(101)-oriented TiNaCsO<sub>3</sub> surface (space group Cmcm) by r²SCAN → surface energy 0.57 J/m²
HgAg<sub>2</sub>SiTe<sub>4</sub> (space group I-42m) by r2SCAN+rVV10 → formation energy -0.10 eV per atom
IrMg<sub>3</sub>La (space group Pnma) by r2SCAN+rVV10 → formation energy -0.36 eV per atom
(111)-oriented Heusler SnNi<sub>2</sub>Li surface, spin-restricted by r²SCAN → surface energy 1.21 J/m²
manganese thiophosphate (space group C2/m) by r2SCAN+rVV10 → volume 20.4 Å³ per atom
chalcopyrite silver aluminium diselenide by HSE → theoretical least direct gap 2.31 eV [expt.: band gap 2.55 eV (chalcopyrite)]
K3SbSeS3 (space group R3c) by r²SCAN → net magnetic moment 0.00 μB per atom
CuAg<sub>3</sub>S<sub>2</sub> (space group I4<sub>1</sub>/a) by HSE → theoretical band gap 1.94 eV [expt.: CuAg3S2 (jalpaite, I41/amd): optical gap 1.05 eV (optical reflectance)]